Computed values

[HSE06] orthorhombic BiLi9Sb2(001) slab in Immm, film thickness 6.9 Å: theoretical band gap Eg = 0.93 eV
[r²SCAN] orthorhombic PtCoFe2B2 in Fmm2: electronic density of states near the Fermi level (within about 0.2 eV) = 0.449 states/eV per atom, spin polarization near EF = -53.37 %, highest spin moment of any atom = 2.627 Bohr magnetons
[HSE06] β-TaNO in P21/c, (100) surface, 14.7 Å film: specific surface energy = 1.43 J/m2
[B3LYP] orthorhombic ordered CsNa0.5Li0.5Te0.25Se0.75 in Fmm2 (remark: doubtful: it includes the strain energy of another functional's geometry): mixing enthalpy with respect to P-4m2 Cs2NaLiTe2 and P-4m2 Cs2NaLiSe2 = 8.368 meV per atom
[r²SCAN+rVV10] hexagonal Ru5W in P-62m: electronic density of states near the Fermi level (within about 0.2 eV) = 0.724 states/eV per atom
[LDA] β-MoSi2 in P6222, Ir substituting for Si, 1 in 18: theoretical highest occupied to lowest unoccupied eigenvalue gap = 0.000 eV
[HSE06] rhombohedral Bi2CaLi2Na2(11-20) slab in R-3m, film thickness 4.9 Å: specific surface energy = 0.46 J/m2
[r²SCAN] monoclinic Sc6GeTe4S in C2/m: average volume per atom = 23.6 Å³ per atom